Simulation summary

1. LaSi₂NbO₈ in #82: PET-OMat-S+D3(BJ) (machine-learned potential) atomic volume 11 Å3/atom